{"formula": "niobium(III) nitride", "sg": "No. 187", "case": "Cd dissolved, element-rich limits at μi = μi(pure element) or where a vacancy formation energy reaches zero, other compounds neglected", "xc": "optB86b-vdW on r2SCAN geometries", "remark": "not checked against measurements; a structure wasn't relaxed in its final electronic state; a lower, disordered structure isn't counted; this route is in doubt", "equilibrium activation energy for diffusion by the interstitial mechanism, relative to its most stable site (Nb-rich limit) [eV]": 10.50, "equilibrium activation energy for diffusion by the interstitial mechanism, relative to its most stable site (N-rich limit) [eV]": 13.17}